First-principles data

monoclinic AgCdAlTe3 [Cm]
functional: Boltzmann equation in r²SCAN+rVV10
coherence fraction κC/(κP + κC) at 300 K from r2SCAN BTE calculations: 3.56 %
κ_lat anisotropy (most conductive over least conductive direction) at T = 300 K in r2SCAN with a dispersion correction: 1.29
lowest directional κL at 300 K (r2SCAN+vdW): 1.59 W/mK
r2SCAN+vdW average phonon linewidth-to-frequency ratio at 300 K: 3.3 %
directionally averaged lattice thermal conductivity κL at 300 K from the r2SCAN phonon BTE: 1.77 W/mK

orthorhombic MgBe2Te3 [Imm2]
functional: r²SCAN+rVV10
net spin moment: 0.00 μ_B/atom